Calculated properties

With PBEsol+SOC, we obtain for CsCl-type SiRu a volume per atom of 12.3 A^3/atom.